N12 predicts that Zn substituting for As in Sc2CoAs (space group Amm2) (1 in 6) has a substitutional energy of 2.42 eV. HSE06 predicts that a rhodium substitutional on germanium in argutite (GeO₂) (substituted fraction x = 1/8) (remark: doubtful: it includes the strain energy of another functional's geometry) has a substitutional energy of 2.95 eV.